Task: estimate the r2SCAN result for BiF$_7$Hf in P4$_2$nm, tetragonal.
Answer: cell volume per atom 16.4 Å³ per atom